r2SCAN+rVV10 gives a slab of Pca2_1 Hf0.5Zr0.5O2(001) in contact on both sides with the Si face of short-circuited CoSi2(001) electrodes (16 cation planes thick, ordered alloy, fluorite-type CoSi2 strained to fit the film, abrupt single-domain model, polarization counted from cubic fluorite, at the interface that the polarization points toward) (remark: not checked against measurements; the electrode is strained by up to 5.1%) an areal density of contacts from the film's O to the electrode's Si of 7.6 per nm², a shortest length of contacts from the film's O to the electrode's Si of 1.73 Å, a mean length of contacts from the film's O to the electrode's Si of 1.73 Å, an areal density of contacts from the film's Hf to the electrode's Si of 15.1 per nm², a shortest length of contacts from the film's Hf to the electrode's Si of 2.82 Å and a mean length of contacts from the film's Hf to the electrode's Si of 2.96 Å.